Simulation summary

crystal & functional & remark & activation barrier with respect to the separately adsorbed reactants [eV] \\
\hline
cyclo[C(C(C)(CH3))CCHC(CH3)(O)CHCH]* + O* → cyclo[C(C(C)(CH2))CCHC(CH3)(O)CHCH]* + OH* on Ru(10-11) & r2SCAN+rVV10//rev-vdW-DF2 & the same calculation in rev-vdW-DF2 missed its lab check & 1.50 \\
surface reaction N2H4* + F* ⟶ NH2NH* + HF* on the Mo(110) slab & r2SCAN+rVV10//rev-vdW-DF2 & the same calculation in rev-vdW-DF2 missed its lab check; a lower minimum lies just before the saddle & 0.85 \\